Computed values

Compound & System & Theory & Remark & BE(Hf 4f7/2) relative to E$_{vac}$ of the surface prior to adsorption (single-line experimental calibration) [eV] \\
\hline
hydroxylated monoclinic HfO2(-111), with 2.3 terminal OH and 2.3 bridging OH per nm² & surface Hf atom (bonded to 6 O, and to O of the adsorbate; 2.0 Å below the adsorbate-free surface's top heavy atom) beside reacted COS (turned into CHO2S (with OH from the slab, on Hf)), coverage 0.76 per nm² & r2SCAN ΔSCF on r2SCAN+rVV10 geometries & its lab check passed, but had no case like this; its calibration, in a metal, may not carry over; other products may be lower; less sure for a transition metal in a compound & 21.51 \\